Task: estimate the r2SCAN+rVV10 result for the removal of one surface atom as SrBr2(g) on SrTiO3(001) (tetragonal, SrO-terminated), starting from the bare surface, with 0.8 O per square nanometre exchanged for 2 Br apiece (1.21 nm² cell) (remark: not checked against measurements; an upper bound).
Answer: removal energy at the easiest site found, with any ligands taken from the surface 6.19 eV

Q: What does RPBE//rev-vdW-DF2 give for H2O* → OH* + H* on acac-precovered Ru(0001) (2.5 acac/nm²) (1.59 nm² cell, acac: acetylacetonate) (remark: the clean surface's cell may differ in width)?
A: The change in transition-state energy from the clean surface, with both energies relative to the gas is -0.06 eV.